Q: What does GGA-PBEsol give for Pt2CoNi (P2/m)?
A: The density of electronic states g(E) within roughly 0.2 eV on either side of the Fermi level is 1.250 states/eV per atom, the average Fermi velocity is 2.983 10⁵ m/s, the spin polarization near E$_{F}$ is -67.18 % and the max. atomic spin moment m$_{s}$ is 1.881 μB.

Task: estimate the GGA-PBE result for VTi$_{4}$CN$_{4}$ (Immm) (+1.6% biaxial strain in (001), no Poisson relaxation).
Answer: density of electronic states g(E) within roughly 0.2 eV on either side of the Fermi level 0.509 states/eV per atom

Q: What does GGA-PBE give for ordered Sn$_{0.2}$Si$_{0.8}$ (R-3m) (lattice fixed to that of GeSi$_{4}$)?
A: The density of electronic states g(E) within roughly 0.2 eV on either side of the Fermi level is 0.084 states/eV per atom.

Q: What does DFT-LDA give for ordered Ta$_{0.5}$Nb$_{0.5}$S$_{2}$ (P-6m2)?
A: The density of electronic states g(E) within roughly 0.2 eV on either side of the Fermi level is 0.853 states/eV per atom.

Task: estimate the r²SCAN+rVV10 result for a 2D form of MoSeTe (under an in-plane biaxial strain of +1.5%) (remark: doubtful).
Answer: density of electronic states g(E) within roughly 0.2 eV on either side of the Fermi level 0.150 states/eV per atom

Task: estimate the GGA-PBEsol result for the Sr-Pd-In compound Sr$_{2}$Pd$_{2}$In (C2/c).
Answer: density of electronic states g(E) within roughly 0.2 eV on either side of the Fermi level 0.420 states/eV per atom

Task: estimate the GGA-PBE result for cubic perovskite NbSrO$_{3}$ (+1% equibiaxial strain in (001)).
Answer: density of electronic states g(E) within roughly 0.2 eV on either side of the Fermi level 0.256 states/eV per atom, strain energy E$_{s}$ 2.582 meV per atom and avg. in-plane stress (+ = tension) 3.364 GPa

Q: What does PBEsol+D3(BJ) give for the barium zirconium telluride BaZrTe$_{6}$ (Amm2) (+3% biaxial strain in (001), no Poisson relaxation)?
A: The density of electronic states g(E) within roughly 0.2 eV on either side of the Fermi level is 0.487 states/eV per atom.

Task: estimate the GGA-PBEsol result for GeSi$_{3}$C$_{3}$Sn (Pmm2).
Answer: density of electronic states g(E) within roughly 0.2 eV on either side of the Fermi level 0.157 states/eV per atom

Task: estimate the GFN1-xTB (tight binding) result for Ge (Ia-3).
Answer: density of electronic states g(E) within roughly 0.2 eV on either side of the Fermi level 0.176 states/eV per atom and energy per atom referenced to the P63/mmc structure 134.5 meV per atom

Q: What does LAK give for ReSTe (P-3m1) (lattice fixed to that of WSTe)?
A: The density of electronic states g(E) within roughly 0.2 eV on either side of the Fermi level is 0.694 states/eV per atom.

Task: estimate the DFT-LDA result for the Mo-Fe-Ni compound MoFeNi (P3m1).
Answer: density of electronic states g(E) within roughly 0.2 eV on either side of the Fermi level 1.281 states/eV per atom, average Fermi velocity 2.807 10⁵ m/s, spin polarization near E$_{F}$ -29.72 % and max. atomic spin moment m$_{s}$ 2.033 μB